According to transition-state theory on optB88-vdW//r2SCAN+rVV10 (no better than guessing on published processes), the initial uptake of bis(ethylcyclopentadienyl)ruthenium with no inhibitor on clean ruthenium (0001) versus OH-terminated amorphous InGaZnO4 (6.9 OH/nm²) (precursor pressure of 10 Pa) (remark: r2SCAN+rVV10 missed its lab check on sticking probabilities; first steps on ideal surfaces, not a film's selectivity; one patch of a glass that a learned potential made; the limits are for a further step that takes 1 s or no time; the slab has a lower form; this approach missed its lab check on selectivity; uptake on Ru(0001) may be too high) has a log10 uptake-rate ratio, Ru(0001) over InGaZnO4, at 150 °C (lower bound) of 0.0 and a maximum log10 ratio of uptake rates, Ru(0001) over InGaZnO4, at 150 °C (upper bound) of 15.8.